Computed values

Task: estimate the r2SCAN+rVV10 result for the reaction Si-O + H2 → Si-H + H-O of one molecule with one Si-O bond in organosilicate glass (SiCOH) with two methyl groups to three Si (modelled as Si27C18O45H54) (at one 1.61 Å bond picked as typical, with the attacked Si bonded to 4 O, and the leaving O to 2 Si at an angle of 145° to the bond, with the molecule beside it, before it reacts) (remark: the glass is a bond-switching model).
Answer: r(Si_attacked–O_leaving) 1.61 Å, Si–H distance (attacked atom to the molecule's attacking atom) 3.89 Å, attacking hydrogen–transferred hydrogen separation 0.75 Å and O(leaving)–H(transferred) distance 4.63 Å

Q: What does r2SCAN+rVV10 give for the reaction Si-O + HF → Si-F + H-O of one molecule with one Si-O bond in densified form of amorphous SiO2 (at one typical 1.62 Å bond of the attacked SiO4 unit, leaving O shared by 2 Si with a bond angle of 139°, product-state values) (remark: the glass is a bond-switching model; the attacked bond doesn't fully break)?
A: The r(Si_attacked–O_leaving) is 1.89 Å, the Si–F distance (attacked atom to the molecule's F) is 1.72 Å, the separation between the incoming molecule's F and the transferred H is 2.33 Å and the O(leaving)–H(transferred) distance is 1.00 Å.